DFT results

Crystal; Case; Method; Remark; Initial-state In 1s core-level binding energy shift relative to the In average in the defect-free film [eV]; Initial-state In 1s core-level binding energy shift relative to the same atom in the defect-free structure [eV]
amorphous InGaZnO4 (cooled at 3 K/ps); "In atom (bonded to 5 O; 3.21 Å from the defect) at interstitial H (charge -1; as H on metal; nearest metals In at 1.9 Å, Zn at 1.9 Å, Zn at 2.5 Å, In at 3.2 Å and In at 3.3 Å)"; r²SCAN; "not checked against measurements; a learned potential made the glass; usually not the lowest form at this charge; includes a lasting rearrangement of the glass; without the cell's charged background, about 0.2 eV higher per unit of positive charge; with the core hole its sign may differ"; 0.06; 0.03